Pt3Sb (#139) / r2SCAN + SOC (remark: The undoped crystal's own electrons and holes change the coefficient by 10 μV/K or more up to 10²¹ per cm³ at 300 K, up to 10²¹ at 600 K and up to 10²¹ at 900 K, and the second set's often at heavier doping and lower temperature too. Those values, of which some even have their sign reversed, hang on the overlap, and on giving electrons and holes the same relaxation time. HSE06 gives these bands no gap) / undoped carriers of each sign (300 K): 9.5e+20 per cm³ / undoped carriers of each sign (600 K): 9.9e+20 per cm³ / undoped carriers of each sign (900 K): 1.1e+21 per cm³
SnCdSbAs (#9) / r2SCAN + SOC (remark: The undoped crystal's own electrons and holes change the coefficient by 10 μV/K or more up to 10¹⁹ per cm³ at 300 K, up to 10¹⁹ at 600 K and up to 10²⁰ at 900 K, and the second set's often at heavier doping and lower temperature too. Those values, of which some even have their sign reversed, hang on the gap, and on giving electrons and holes the same relaxation time. r2SCAN usually makes a gap too narrow. HSE06 gives these bands a gap of 0.09 eV) / undoped carriers of each sign (300 K): 5.1e+17 per cm³ / undoped carriers of each sign (600 K): 2.2e+18 per cm³ / undoped carriers of each sign (900 K): 5.9e+18 per cm³
ordered Mg0.5Hg0.5Se (#156) / r2SCAN + SOC (remark: The undoped crystal's own electrons and holes change the coefficient by 10 μV/K or more up to 10¹⁸ per cm³ at 600 K and up to 10¹⁹ at 900 K, and the second set's often at heavier doping and lower temperature too. Those values, of which some even have their sign reversed, hang on the gap, and on giving electrons and holes the same relaxation time. r2SCAN usually makes a gap too narrow. HSE06 gives these bands a gap of 1.03 eV) / undoped carriers of each sign (600 K): 3.2e+16 per cm³ / undoped carriers of each sign (900 K): 5.1e+17 per cm³
Zn2Si2SbAs3 (#5) / HSE06 + SOC / undoped carriers of each sign (900 K): 9.3e+15 per cm³
CrYLaN4 (#11) / r2SCAN + SOC / undoped carriers of each sign (900 K): 1.4e+16 per cm³
ordered ZrSe0.5S1.5 (#31) / HSE06 + SOC / undoped carriers of each sign (900 K): 2.7e+16 per cm³
BiSe2 (#12) / r2SCAN + SOC (remark: The undoped crystal's own electrons and holes change the coefficient by 10 μV/K or more up to 10¹⁹ per cm³ at 600 K and up to 10²⁰ at 900 K, and the second set's often at heavier doping and lower temperature too. Those values, of which some even have their sign reversed, hang on the gap, and on giving electrons and holes the same relaxation time. r2SCAN usually makes a gap too narrow. HSE06 gives these bands a gap of 0.45 eV) / undoped carriers of each sign (300 K): 3e+16 per cm³ / undoped carriers of each sign (600 K): 2e+18 per cm³ / undoped carriers of each sign (900 K): 1.2e+19 per cm³
TlSe-type In0.5Ga0.5Se / r2SCAN + SOC (remark: The undoped crystal's own electrons and holes change the coefficient by 10 μV/K or more up to 10²⁰ per cm³ at 300 K, up to 10²⁰ at 600 K and up to 10²⁰ at 900 K, and the second set's often at heavier doping and lower temperature too. Those values hang on the overlap, and on giving electrons and holes the same relaxation time. r2SCAN can close a real gap. HSE06 gives these bands a gap of 0.10 eV) / undoped carriers of each sign (300 K): 2.6e+19 per cm³ / undoped carriers of each sign (600 K): 4.6e+19 per cm³ / undoped carriers of each sign (900 K): 7.2e+19 per cm³
AlAgGeTe4 (#82) / r2SCAN + SOC (remark: The undoped crystal's own electrons and holes change the coefficient by 10 μV/K or more up to 10¹⁸ per cm³ at 600 K and up to 10¹⁹ at 900 K, and the second set's often at heavier doping and lower temperature too. Those values hang on the gap, and on giving electrons and holes the same relaxation time. r2SCAN usually makes a gap too narrow. HSE06 gives these bands a gap of 0.88 eV) / undoped carriers of each sign (300 K): 4.2e+14 per cm³ / undoped carriers of each sign (600 K): 1.9e+17 per cm³ / undoped carriers of each sign (900 K): 2.3e+18 per cm³
BiIn (#129) / r2SCAN + SOC (remark: The undoped crystal's own electrons and holes change the coefficient by 10 μV/K or more up to 10²⁰ per cm³ at 300 K, up to 10²¹ at 600 K and up to 10²¹ at 900 K, and the second set's often at heavier doping and lower temperature too. Those values hang on the overlap, and on giving electrons and holes the same relaxation time. r2SCAN can close a real gap. HSE06 gives these bands no gap) / undoped carriers of each sign (300 K): 2.2e+20 per cm³ / undoped carriers of each sign (600 K): 2.6e+20 per cm³ / undoped carriers of each sign (900 K): 3.4e+20 per cm³
PbSr2 (#62) / r2SCAN + SOC (remark: The undoped crystal's own electrons and holes change the coefficient by 10 μV/K or more up to 10¹⁹ per cm³ at 600 K and up to 10²⁰ at 900 K, and the second set's often at heavier doping and lower temperature too. Those values, of which some even have their sign reversed, hang on the gap, and on giving electrons and holes the same relaxation time. r2SCAN usually makes a gap too narrow. HSE06 gives these bands a gap of 0.12 eV) / undoped carriers of each sign (300 K): 1.4e+16 per cm³ / undoped carriers of each sign (600 K): 1.2e+18 per cm³ / undoped carriers of each sign (900 K): 1e+19 per cm³
ordered In0.5Al0.5O (#166) / HSE06 + SOC / undoped carriers of each sign (300 K): 1.1e+16 per cm³ / undoped carriers of each sign (600 K): 1.1e+18 per cm³ / undoped carriers of each sign (900 K): 6.7e+18 per cm³